Calculated properties

1. HfS2 in P-3m1, 1T polytype, in tension along [2-1-10], other stresses relaxed: r2SCAN+rVV10 transverse strain (along [01-10], at 1% tensile strain) -0.2 %, transverse strain (along [01-10], at 2.5% tensile strain) -0.5 %, transverse strain (along [01-10], at 5% tensile strain) -1.0 %, transverse strain (along [01-10], at 7.5% tensile strain) -1.5 %, transverse strain (along [01-10], at 10% tensile strain) -2.1 %, transverse strain (along [01-10], at 12.5% tensile strain) -2.7 %
2. niobium(III) nitride in Fm-3m, #225, uniaxial tension along [100] superimposed on a constant hydrostatic pressure of 8 GPa, other stress components relaxed, stress and strain relative to the hydrostatic state: r2SCAN (remark: in r2SCAN the structure is unstable, or nearly so, even before it's strained) transverse strain (along [010], at 1% tensile strain) -0.2 %, transverse strain (along [010], at 2.5% tensile strain) -0.4 %, transverse strain (along [010], at 5% tensile strain) -0.8 %, transverse strain (along [010], at 7.5% tensile strain) -1.3 %, transverse strain (along [010], at 10% tensile strain) -1.7 %, transverse strain (along [010], at 12.5% tensile strain) -2.0 %
3. moly disilicide in P6222, #180, C40-type structure, tensile axis [0001], uniaxial stress state: r2SCAN (remark: treated as a metal, though r2SCAN gives it a small gap; past the first instability in r2SCAN) transverse strain (perpendicular to the load and to [2-1-10], at 30% tensile strain) -3.6 %, transverse strain (perpendicular to the load and to [2-1-10], at 32.5% tensile strain) -3.7 %
4. W in Pm-3n, A15 structure, in tension along [111], other stresses relaxed: r2SCAN transverse strain (perpendicular to the load and to [1-10], at 15% tensile strain) -4.5 %, transverse strain (perpendicular to the load and to [1-10], at 17.5% tensile strain) -5.3 %, transverse strain (perpendicular to the load and to [1-10], at 20% tensile strain) -6.1 %, transverse strain (perpendicular to the load and to [1-10], at 22.5% tensile strain) -6.8 %
5. Ti2AlN in P63/mmc, MAX-phase structure, in tension along [2-1-10], other stresses relaxed: r2SCAN (remark: past the first instability in r2SCAN) transverse strain (perpendicular to the load and to [0001], at 20% tensile strain) -2.8 %, transverse strain (perpendicular to the load and to [0001], at 22.5% tensile strain) -3.2 %, transverse strain (perpendicular to the load and to [0001], at 25% tensile strain) -3.9 %, transverse strain (perpendicular to the load and to [0001], at 26.2% tensile strain) -4.4 %
6. BN in P63mc, wurtzite structure, in tension along [0001], other stresses relaxed: r2SCAN transverse strain (along [2-1-10], at 1% tensile strain) 0.0 %, transverse strain (along [2-1-10], at 2.5% tensile strain) -0.1 %, transverse strain (along [2-1-10], at 5% tensile strain) -0.2 %, transverse strain (along [2-1-10], at 7.5% tensile strain) -0.4 %, transverse strain (along [2-1-10], at 8.8% tensile strain) -0.4 %, transverse strain (along [2-1-10], at 10% tensile strain) -0.5 %
7. ZrN in Fm-3m, under a constant hydrostatic pressure of 4 GPa, in tension along [111], other stresses relaxed, stress and strain counted from the hydrostatic state: r2SCAN (remark: past the first instability in r2SCAN) transverse strain (along [1-10], at 22.5% tensile strain) -4.1 %, transverse strain (along [1-10], at 25% tensile strain) -4.3 %, transverse strain (along [1-10], at 27.5% tensile strain) -4.4 %, transverse strain (along [1-10], at 30% tensile strain) -4.5 %, transverse strain (along [1-10], at 32.5% tensile strain) -4.6 %, transverse strain (along [1-10], at 35% tensile strain) -4.7 %
8. molybdenum in Im-3m, #229, periodically ordered alloy containing 1 Fe_Mo per 16 Mo lattice sites, uncharged Mo15Fe ordered cell, symmetry Pm-3m, pulled along [100] under uniaxial stress: r2SCAN transverse strain (perpendicular to the load and to [010], at 12.5% tensile strain) -3.4 %, transverse strain (perpendicular to the load and to [010], at 13.8% tensile strain) -3.9 %, transverse strain (perpendicular to the load and to [010], at 15% tensile strain) -4.5 %
9. dipalladium silicide in P-62m, #189, Fe2P-type, uniaxial tension along [2-1-10], other stress components relaxed: r2SCAN transverse strain (perpendicular to the load and to [0001], at 1% tensile strain) -0.3 %, transverse strain (perpendicular to the load and to [0001], at 2.5% tensile strain) -1.0 %, transverse strain (perpendicular to the load and to [0001], at 5% tensile strain) -2.0 %, transverse strain (perpendicular to the load and to [0001], at 7.5% tensile strain) -2.8 %, transverse strain (perpendicular to the load and to [0001], at 10% tensile strain) -3.3 %, transverse strain (perpendicular to the load and to [0001], at 12.5% tensile strain) -3.7 %
10. vanadium(III) nitride in Fm-3m, #225, under uniaxial tension along [100], all other stress components relaxed: r2SCAN (remark: in r2SCAN the structure is unstable, or nearly so, even before it's strained; run without spin, though a magnetic state lies lower at the highest stress) transverse strain (perpendicular to the load and to [010], at 1% tensile strain) -0.2 %, transverse strain (perpendicular to the load and to [010], at 2.5% tensile strain) -0.5 %, transverse strain (perpendicular to the load and to [010], at 5% tensile strain) -0.9 %, transverse strain (perpendicular to the load and to [010], at 7.5% tensile strain) -1.4 %, transverse strain (perpendicular to the load and to [010], at 10% tensile strain) -1.8 %, transverse strain (perpendicular to the load and to [010], at 12.5% tensile strain) -2.1 %
11. cadmium(II) sulfide in F-43m, #216, under uniaxial tension along [100], all other stress components relaxed: r2SCAN transverse strain (along [010], at 1% tensile strain) -0.4 %, transverse strain (along [010], at 2.5% tensile strain) -1.1 %, transverse strain (along [010], at 5% tensile strain) -2.1 %, transverse strain (along [010], at 7.5% tensile strain) -3.1 %, transverse strain (along [010], at 10% tensile strain) -4.1 %, transverse strain (along [010], at 12.5% tensile strain) -5.0 %
12. Cu3Sn in Pmmn, #59, D0a, cell axes b < c < a, [100] uniaxial tensile loading, transverse and shear stresses relaxed: r2SCAN transverse strain (along [010], at 1% tensile strain) -0.2 %, transverse strain (along [010], at 2.5% tensile strain) -0.6 %, transverse strain (along [010], at 5% tensile strain) -1.2 %, transverse strain (along [010], at 7.5% tensile strain) -2.0 %, transverse strain (along [010], at 8.8% tensile strain) -2.3 %, transverse strain (along [010], at 10% tensile strain) -2.5 %
13. aluminium arsenide in F-43m, #216, under uniaxial tension along [210], all other stress components relaxed: r2SCAN transverse strain (perpendicular to the load and to [001], at 30% tensile strain) 0.5 %
14. CoAl in Pm-3m, under a constant hydrostatic pressure of 4 GPa, in tension along [111], other stresses relaxed, stress and strain counted from the hydrostatic state: r2SCAN (remark: run without spin, though a magnetic state lies lower at the highest stress) transverse strain (along [1-10], at 1% tensile strain) -0.2 %, transverse strain (along [1-10], at 2.5% tensile strain) -0.5 %, transverse strain (along [1-10], at 5% tensile strain) -0.9 %, transverse strain (along [1-10], at 7.5% tensile strain) -1.4 %, transverse strain (along [1-10], at 10% tensile strain) -1.8 %, transverse strain (along [1-10], at 12.5% tensile strain) -2.3 %
15. indium monophosphide in F-43m, #216, uniaxial tension along [100] superimposed on a constant hydrostatic pressure of 4 GPa, other stress components relaxed, stress and strain relative to the hydrostatic state: r2SCAN (remark: past the first instability in r2SCAN) transverse strain (perpendicular to the load and to [010], at 25% tensile strain) -6.9 %
16. molybdenum hemicarbide in Pbcn, #60, uniaxial tension along [100] in the ζ-Fe2N-type cell (a < c < b), remaining stress components fully relaxed: r2SCAN transverse strain (along [010], at 1% tensile strain) -0.3 %, transverse strain (along [010], at 2.5% tensile strain) -0.8 %, transverse strain (along [010], at 5% tensile strain) -1.5 %, transverse strain (along [010], at 7.5% tensile strain) -2.3 %, transverse strain (along [010], at 10% tensile strain) -3.0 %, transverse strain (along [010], at 12.5% tensile strain) -3.7 %